Compound, Symmetry, Case, Theory, Remark, Result
Y-for-Hf substitution at the (010)-plane 180° ferroelectric domain wall in o-phase (Pca2_1) HfO2, -, "with the tetragonal pattern reversed and the polar layers in register, which is locally Pbca, at -2% biaxial strain across the polar axis, charge -1, defect at (0, 0, 0) of the non-polar parent's cell, one defect per 52 Å² of wall, wall moving with oxygen crossing the cation plane", PBEsol on r²SCAN+rVV10 geometries, not checked against measurements, "barrier to domain-wall motion in the defect-free reference, same wall area 0.724 eV"
h-BN, -, "Be_{B}–Al_{B}, at the measured lattice, charge 0, spin 1/2, about C1 symmetry, nucleus: Al with 4 N at 1.75 to 2.03 Å, part of the defect, 1.79 Å from the atom with the most spin", HSE06 hybrid DFT, the isotropic part lacks core polarization, smallest-magnitude principal value of the ²⁷Al hyperfine tensor -25.6 MHz; principal ²⁷Al hyperfine coupling of second-largest magnitude -39.8 MHz; largest-magnitude principal value of the ²⁷Al hyperfine tensor -40.6 MHz
adsorbate-free RuO2(110), -, "ordered monolayer of the amine C18H39N (R-NH2 → RNH2*, R = octadecyl), 5.1 molecules per nm², 2 per cell", r²SCAN+rVV10 on rev-vdW-DF2 geometries, "this kind of calculation missed its lab check; r2SCAN+rVV10's magnetism here may be an artefact; such changes were mostly too negative; without spin, though the layer may be magnetic", work function change upon coating -2.23 eV
bimolecular surface reaction of Al(CH3)3Cl and MoCl4 adsorbates to Al(CH3)2Cl and Mo(CH3)Cl4 adsorbates on the (111) face of molybdenum, -, -, r²SCAN+rVV10//rev-vdW-DF2, this method puts whole depositions too far uphill, "energy change of the surface reaction, each species adsorbed on its own -1.80 eV"
Si(100)-2×1 slab with the dangling bond of every dimer atom saturated by one H, -, "reaction Si-H* + Mg(EtCp)2 → Si-Mg(EtCp)* + EtCpH (ligand exchange on a hydrogen-ended surface), 1.18 nm² cell", RPBE//r²SCAN+rVV10, not checked against measurements, "forward barrier from the adsorbed state 1.60 eV; energy of the transition state with respect to the infinitely separated reactants 2.09 eV; E_a,rev (from adsorbed products) 0.90 eV; largest energy rise from any state to any later state along the reaction coordinate, including product desorption 2.09 eV"
amorphous silicon oxycarbide with 9% C and no H (modelled as Si42C10O64), -, "reaction Si-O + H2S → Si-SH + H-O of one molecule with one Si-O bond, at one 1.68 Å bond picked for a low transition state, with the attacked Si bonded to 3 O and 1 C, and the leaving O to 2 Si at an angle of 125° to the bond", r²SCAN+rVV10, not checked against measurements; the glass is a bond-switching model, encounter complex energy relative to the infinitely separated molecule and glass -0.49 eV
*BH2N(C(CH3)(NCH(CH3)2))(CH(CH3)2) → *iPr-amd + *BH2 step on copper (111), -, "iPr-amd: N,N'-diisopropylacetamidinate", harmonic transition-state theory on rev-vdW-DF2, "this method missed its lab check on barriers; a lower, chelated state may have been missed", log10 of the forward rate constant in s⁻¹ at 200 °C 1.0; log10 of the forward rate constant in s⁻¹ at 300 °C 3.1; log10 of the forward rate constant in s⁻¹ at 400 °C 4.6
alpha-Al2O3(1-102) bearing 4.1 terminal OH/nm² and 4.1 bridging OH/nm², -, "etch step HF(g) → F (on 1 Al) + H (on 1 O) (HF splitting its H-F bond, starting over Al and O), 1.22 nm² cell", rev-vdW-DF2//r²SCAN+rVV10, not checked against measurements, ΔE (separated reactants → product) -2.02 eV
the gas-phase dissociative ionization e⁻ + InCl(NMe2)2 → InCl(NMe2) + NMe2⁺ (rearranged) + 2 e⁻, -, -, r²SCAN-D4//ωB97X-D3(BJ), not checked against measurements, 0 K thermochemical threshold energy 7.83 eV
adsorbate-free Ir(111), -, "Cu atom (in C5H7CuO2; bonded to 2 O, and to 3 Ir of the surface) of the adsorbed product of the step Cu(acac)2 → Cu(acac)* + acac*, coverage 0.98 per nm²", r²SCAN+rVV10, the product may have lower forms, shortest Cu-O bond distance 1.91 angstrom; largest bond length d(Cu–O) 1.92 angstrom; closest Cu–Ir contact distance to the surface 2.49 angstrom; d_max(Cu–Ir) to the surface 2.66 angstrom; perpendicular height above the outermost heavy atom of the adsorbate-free substrate 2.0 angstrom
TiB2, P6/mmm, "scandium diffusion by exchange with a vacancy, on Ti's site, paired with a vacancy of Ti", PBEsol on r²SCAN geometries, the same calculation in r2SCAN missed its lab check; may not be converged with the cell's size, activation energy for diffusion with a frozen-in vacancy concentration 6.29 eV
Si0.5Ge0.5(100)-2×1:H (one per dimer atom) after H→Cl exchange at 3.3 per nm², -, "recoil ejection of SiCl from the surface, kick along the outward normal to the group SiCl as a whole, which has 3 Si-Ge bonds to the surface and whose Si lies 1.93 Å below the highest atom, 1.22 nm² cell at 0 K", RPBE on r²SCAN geometries, not checked against measurements, unrelaxed removal energy of neutral SiCl (all atoms fixed) 4.93 eV
2H-AlN, -, "v_{Al}–S_{N}, charge +1, spin 3/2, about Cs symmetry, nucleus: N with 4 Al at 1.89 Å, 2.87 Å from the atom with the most spin, mean of 2 alike", HSE06 hybrid DFT, the ground state is unsure, N_p↑ − N_p↓ in the atom's PAW sphere 0.029 electrons
Si-Ge bond oxidation in an aqueous medium with HO2⁻ as the oxidant (SiGe represented by a Si(GeH3)(OH)2-GeH3 cluster), -, "no further explicit waters, etchant at 1 mol/L, multistep oxidation", DLPNO-CCSD(T)/CBS//B3LYP-D4 plus ωB97M-V/SMD solvation, this method missed its lab check; the change with temperature is unreliable; with so few waters the barrier may be far off; ωB97M-V's barriers for Ge and SiGe are far above those from measured etch rates, base-10 logarithm of the per-bond Eyring rate in s⁻¹ at 80 °C and an etchant concentration of 1 mol L⁻¹ 7.4
α-cristobalite SiO2(101) surface with 4.9 single silanol groups/nm², -, "reaction O-H* + GeCl4 + pyridine → O-GeCl3* + pyridine·HCl (first ligand exchange), 1.63 nm² cell", HSE06-D3(BJ)//r²SCAN+rVV10, -, "theoretical E_LUMO − E_HOMO of the thin slab before the step (surface states counted) 7.75 eV; energy of the slab's highest occupied state with respect to vacuum prior to reaction -9.19 eV; pre-reaction slab LUMO (vs. vacuum) -1.44 eV; theoretical gap between the highest occupied and lowest unoccupied levels of the reacted thin slab (surface states included, any gaseous product removed) 6.05 eV; E_HOMO (slab, vs. vacuum, after reaction, any gas product removed) -8.78 eV; lowest unoccupied eigenvalue of the final-state slab (E_vac = 0, any gas-phase product removed) -2.73 eV"
Ru2Al3, I4/mmm, "Os2Al3-type structure, in tension along [110], other stresses relaxed", r2SCAN meta-GGA, not checked against measurements; approximate; only a few wavevectors were tested, critical true stress σ_c (phonon instability occurs first) 23.9 GPa; relative elongation ΔL/L_0 at the first loss of stability 9.8 %
"initially bare NiSi(010), in the setting Pnma, whose b is the shortest axis, after adsorbing 10.6 S per nm²", -, 1.13 nm² cell, r²SCAN+rVV10, "a rebuilt layer, which a real surface needn't reach; from a provisional projection; the starting surface has a lower form", "mean ICOHP of the intact Ni–Si back bonds before modification, for surface Ni bonded to 2 S of the added atoms -2.17 eV; back-bond strength as mean ICOHP after modification, intact Ni–Si bonds of surface Ni bonded to 2 added S -2.09 eV"
dissociation of Al(CH3CH(CH2)CH3)3F* into Al(CH3CH(CH2)CH3)2F* and CH3CH(CH2)CH3* on Al/Ru-terminated RuAl(110), -, -, harmonic transition-state theory on rev-vdW-DF2, this method missed its lab check on barriers, "log10 of the forward rate constant in s⁻¹ at 200 °C 10.2; log10 of the forward rate constant in s⁻¹ at 300 °C 10.8; log10 of the forward rate constant in s⁻¹ at 400 °C 11.2; log10 of the reverse rate coefficient in s⁻¹ per surface site at 300 °C, for unit coverages of the reacting species -0.3"
adsorbate-free TiN(100), -, "one impact of a neutral 25 eV Ar atom, incident along the normal, aimed at a point 0.1 Å from the highest Ti atom, on a line that passes 0.10 Å from Ti 0.2 Å below the top and 0.10 Å from N 2.2 Å below the top, slab at 0 K, depths below the host's highest atom, negative above it", r²SCAN molecular dynamics, "one trajectory, not a mean", instantaneous slab kinetic energy (t = 172 fs) 9.00 eV; instantaneous slab kinetic energy (t = 214 fs) 6.24 eV
wurtzite GaN with Gd on 33.3% of the cation sites, -, "(0001) film at -2% biaxial strain, one quasi-random Ga32Gd16N48 cell, uniform polarization reversal through the layered hexagonal structure", DFT-LDA, the same calculation in r2SCAN+rVV10 missed its lab check; real films switch at far lower fields, "E_c (intrinsic, max. path slope, forward) 38.9 MV/cm; theoretical intrinsic coercivity from the steepest slope of the polarization-reversal path, backward 39.0 MV/cm"
MgCl2 (10-14) surface, -, "reaction Mg(acnac)* + Cl* + Hacnac(g) → Mg(acnac)2* + HCl(g) (acnac = 4-iminopent-2-en-2-olate) at a top Mg atom (originally bonded to 5 Cl), 1.56 nm² cell", r²SCAN+rVV10, not checked against measurements, energy of reaction for ligand uptake 0.18 eV
Os_1 on monolayer MoTe2, -, -, transition-state theory on rev-vdW-DF2 with r²SCAN+rVV10's prefactor, "the same calculation in r2SCAN+rVV10 missed its lab check on barriers; the adatom is metastable, as it's lower once it enters or rearranges the surface", hop frequency per pathway in the easiest direction at 25 °C 2.1e-11 s⁻¹; hop frequency per pathway in the easiest direction at 100 °C 1.1e-06 s⁻¹; hop frequency per pathway in the easiest direction at 250 °C 0.27 s⁻¹; hop frequency per pathway in the easiest direction at 400 °C 270 s⁻¹
"N dangling-bond site backed by two Si with H added, close to the Si3N4/polar-Al0.25Ga0.75N interfaces", -, "2.6 Å into the amorphous Si3N4 from interface 2, the N face, (000-1), of Al0.25Ga0.75N against Si3N4", r2SCAN meta-GGA, one site in one model; a lower structure may be missing; not checked against measurements, "energy change upon passivation, with atoms supplied by or released as H2 molecules and the Fermi energy at the center of the Al0.25Ga0.75N bandgap (negative when exothermic) -1.76 eV"
amorphous Ga-Zn-O with Ga:Zn = 5:1, -, "H atom (neighbours Ga at 1.55 Å (which has 3 O), Zn at 2.06 Å (4 O); nearest O at 2.30 and 2.46 Å) at interstitial H (charge -1; as H on metal; nearest metals Ga at 1.5 Å, Zn at 2.1 Å, Ga at 2.5 Å, Ga at 2.8 Å and Ga at 2.9 Å)", LAK on r²SCAN geometries, "such values missed their lab check, which had only other elements; a learned potential made the glass; usually not the lowest form at this charge", NQCC C_Q for ²H 0.090 MHz; quadrupole asymmetry parameter η 0.07
Hf0.5Zr0.5O2/SiO2 on Si(001), -, "Si dangling bond (backed by three Si) (charge 0; spin moment 1 μB; 0.6 Å into the Si from the Si/SiO2 interface at the channel's upper face; nearest its centre are Si at 0.0 Å, Si at 2.3 Å and Si at 2.4 Å) in a stack", PBEsol on HSE06 geometries, atoms' shifts narrowly missed their lab check; one small model of the interface, initial-state contribution to the defect-induced Si 2p binding-energy shift of an atom 3.7 Å from the defect's center 0.01 eV; initial-state contribution to the defect-induced Si 2p binding-energy shift of an atom 3.8 Å from the defect's center 0.01 eV; initial-state contribution to the defect-induced Si 2p binding-energy shift of an atom 3.9 Å from the defect's center 0.02 eV; initial-state contribution to the defect-induced O 1s binding-energy shift of an atom 4.0 Å from the defect's center 0.01 eV; mean initial-state Si 2p core-level shift (CLS) in binding energy due to the defect for 4 atoms at 4.1 Å from its centre 0.01 eV; initial-state contribution to the defect-induced O 1s binding-energy shift of an atom 4.2 Å from the defect's center 0.01 eV
gas-phase formation of Re(SiH3)F5 and SiH3F from ReF6 and Si2H6 by silylation, -, -, r²SCAN-D4//ωB97X-D3(BJ), not checked against measurements; strong spin-orbit coupling is left out, enthalpy change of the reaction at 298 K -46.3 kJ/mol
near-interface S vacancy complexed with 2 F atoms at a-HfO2/monolayer MoS2, -, 1.5 Å into the monolayer MoS2 from interface 1, HISS, one site in one model; the defect moves or rebonds away from this site; includes a wider rearrangement of the stack; involves a charge at which the stack's own anions bond to each other; the same calculation in HSE06 missed its lab check, CTL (+2/0) referenced to the VBM of single-layer MoS2 0.29 eV
amorphous In-Zn oxide (In:Zn = 1:1), -, "O atom (bonded to 2 In and 2 Zn; 3.58 Å from the defect) at interstitial H (charge +1; as a hydroxyl; nearest metals In at 2.6 Å, In at 2.6 Å, In at 2.8 Å, Zn at 2.9 Å and Zn at 3.1 Å)", r2SCAN meta-GGA, "not checked against measurements; a learned potential made the glass; without the cell's charged background, about 0.2 eV higher per unit of positive charge; with the core hole its sign may differ", "O 1s binding energy shift without final-state effects, relative to the O average in the defect-free film 0.01 eV; initial-state O 1s core-level binding energy shift relative to the same atom in the defect-free structure 0.10 eV"
amorphous In-Zn-O with In:Zn = 5:1, -, "Zn atom (neighbours O at 1.92, 1.92 and 1.93 Å; H at 1.70 Å; nearest metal In at 2.97 Å; 1.7 Å from the defect) at interstitial H (charge -1; as H on metal; nearest metals Zn at 1.7 Å, In at 1.9 Å, In at 2.3 Å, In at 3.1 Å and In at 3.4 Å)", r2SCAN meta-GGA, "not checked against measurements; a learned potential made the glass; usually not the lowest form at this charge; without the cell's charged background, about 0.2 eV higher per unit of positive charge; with the core hole its sign may differ", "Zn 1s binding energy shift without final-state effects, relative to the Zn average in the defect-free film 0.08 eV; initial-state Zn 1s core-level binding energy shift relative to the same atom in the defect-free structure 0.04 eV"
SiHF3* → SiHF2* + F* on Rh(100), -, -, harmonic transition-state theory on rev-vdW-DF2, this method missed its lab check on barriers; it probably has a faster way to split; DFT didn't follow the whole path, "log10 of the forward rate constant in s⁻¹ at 200 °C 4.6; log10 of the forward rate constant in s⁻¹ at 300 °C 5.9; log10 of the forward rate constant in s⁻¹ at 400 °C 6.8; log10 of the reverse rate coefficient in s⁻¹ per surface site at 300 °C, for unit coverages of the reacting species 9.4; log₁₀ of the surface reaction probability per collision from the gas phase at 300 °C -7.7"
HfO2, Pca21, "Zr on Hf's site next to a vacancy of O, charge -1, spin 1/2, on the O site with 4 Hf at a mean 2.18 Å, about C1 symmetry, nucleus: Zr with 6 O at 2.10 to 2.42 Å, part of the defect and with the most spin", PBEsol on HSE06 geometries, "hardly checked against measurements for such a metal; much of the isotropic part may be the PAW potential's error; the isotropic part is numerically unsure by about 3 MHz; the electron may be partly the host's own; the orbital term is left out, and may be large; the isotropic part lacks core polarization", a_iso(⁹¹Zr) 34.0 MHz
amorphous In-Ga-O with In:Ga = 3:1, -, "In atom (bonded to 5 O at 2.07 to 2.36 Å), defect-free, quenched sample 5", LAK on r²SCAN geometries, "such values missed their lab check, which had only other elements; a learned potential made the glass", ¹¹⁵In quadrupolar coupling constant C_Q 257 MHz